First-principles data

When rhombohedral CsCu$_2$BiCl$_6$ (space group R$\bar{3}$, #148) (ε_[0001] = -1%, uniaxial) is calculated with HSE06, the calculated lowest direct band-gap energy E$_{dir}$ is 3.532 eV. We ran LDA on hexagonal Zr$_6$RuIn$_2$ (space group P$\bar{6}$2m, #189) and found that its DOS within ~0.2 eV of E$_F$ is 1.218 states/eV per atom. When tetragonal BeAg₂TiS₄ (space group I-42m) (-3% uniaxial strain along [100]) is calculated with PBEsol, the mean atomic volume is 19 Å³ per atom. We ran rMS-RPBEl on tetragonal LaSc$_2$In$_3$ (space group P4/mmm, #123) and found that its calculated band gap E$_g$ is 0.0 eV. We ran r2SCAN on Fe3Ir (space group Pm-3n) and found that its calculated density is 11.61 g cm⁻³, its ⟨d$_{NN}$⟩ is 2.412 angstrom, its unit cell dimension a is 4.686 angstrom and its ⟨d$_{NN}$⟩ (Fe site, 14-fold coordination) is 2.723 angstrom. When In2CdF4 (space group I4/mmm) is calculated with LDA, the elastic stiffness coefficient c$_{13}$ is 28.47 GPa, the elastic stiffness coefficient c$_{33}$ is 64.00 GPa, the elastic stiffness coefficient c$_{44}$ is 23.22 GPa and the Hill-averaged Poisson ratio is 0.290. We ran AM05 on monoclinic CaHfGeO$_5$ (space group C2/c, #15) (remark: doubtful) and found that its hole conductivity effective mass (directional harmonic mean) is 0.892 m₀. When trigonal Nb$_2$SnS$_3$Se$_3$ (space group P3m1, #156) is calculated with HLE17, the DOS within ~0.2 eV of E$_F$ is 0.538 states/eV per atom. When A15 Mo$_3$Al is calculated with PBEsol (remark: without LO-TO splitting), the highest optical phonon frequency at Γ is 353 cm⁻¹. When MnFeTe2 (space group P-4m2) is calculated with LDA, the net magnetization is 0.9 Bohr magnetons per atom. When hexagonal Y$_3$LiNiCuAl$_3$ (space group P$\bar{6}$, #174) is calculated with r2SCAN, the basal-plane resistivity due to electron-phonon scattering at room temperature is 52.88 uOhm cm, the phonon-limited resistivity along the c axis at room temperature is 41.27 uOhm cm, the λ$_e$-ph is 0.440 and the electron mean free path at room temperature is 3.673 nm. When tetragonal lutetium niobate (space group P4/nbm, #125) is calculated with mBEEF (remark: doubtful), the hole conductivity effective mass (directional harmonic mean) is 1.972 m₀. When trigonal AcScSeO$_6$ (space group P312, #149) is calculated with mTASK, the electron effective mass m* is 0.86 m₀. When cubic HfNi$_4$Cu (space group F$\bar{4}$3m, #216) (using the TaNi$_4$Cu cell parameters) is calculated with optB86b-vdW, the DOS within ~0.2 eV of E$_F$ is 0.608 states/eV per atom. We ran HSE06 on tetragonal lithium potassium tungstate (space group I$\bar{4}$, #82) and found that its mean atomic volume is 18 Å³ per atom. We ran HSE06 on monoclinic Na$_2$In$_2$S$_3$Se (space group C2, #5) (using the Ag$_2$In$_2$S$_3$Se cell parameters) and found that its lowest Γ-point phonon frequency excluding acoustic modes (imaginary reported as negative) is 47.82 cm⁻¹.